Task: estimate the PBEsol result for SrEuAu4Sn4 (space group P4mm).
Answer: ΔEf -0.59 eV/atom

Q: What does optPBE-vdW give for Ag9Li (space group Pmmm)?
A: The DOS within ~0.2 eV of EF is 0.277 states/eV per atom.

Q: What does PBEsol give for BaNbSb2 (space group R-3m)?
A: The bulk modulus K is 62 GPa.

Q: What does PBEsol give for Zn7Cu (space group Fmmm)?
A: The lowest optical phonon frequency at Γ (imaginary shown as negative) is 85.89 cm^-1.

Task: estimate the r2SCAN result for Pb3Zn3S2Se4 (space group Cm).
Answer: electron effective mass 0.47 mₑ

Q: What does r2SCAN-L give for MnPt6In (space group P4/mmm)?
A: The DOS within ~0.2 eV of EF is 0.805 states/eV per atom, the spin polarisation near the Fermi level is 11.52 % and the largest local magnetic moment (spin contribution) is 3.931 μB.

Task: estimate the MACE-MPA-0+D3(BJ) (machine-learned potential) result for Cs2HfBr5I (space group I4mm) (+2% biaxial strain in the (110) plane, other dimensions held).
Answer: strain-induced change in total energy 2.594 meV/atom and average in-plane normal stress (+ tensile, − compressive) 0.502 GPa

Q: What does PBEsol give for ThCuSbO (space group P4/nmm)?
A: The volume per atom is 18.1 Å^3/atom.

Q: What does r2SCAN give for Zn3HgSe4 (space group Fmm2) (ordered Amm2 structure)?
A: The ΔEf is -0.69 eV/atom.

Task: estimate the PBEsol result for Fe5Ni6Si (space group C2/m).
Answer: lowest optical phonon frequency at Γ (imaginary shown as negative) 117.4 cm^-1

Q: What does r2SCAN give for Sc5Co4Pb (space group P4/mmm) (remark: doubtful)?
A: The elastic modulus C44 is 35.51 GPa, the polycrystalline Poisson's ratio ν (Hill average) is 0.281, the isotropic aggregate VP is 4.656 km/s, the vt (polycrystal) is 2.567 km/s and the θD^el is 328.6 K.

Q: What does PET-OMat-S (machine-learned potential) give for CrRu2ZnGa (space group Pmmn)?
A: The volume per atom is 13.7 Å^3/atom.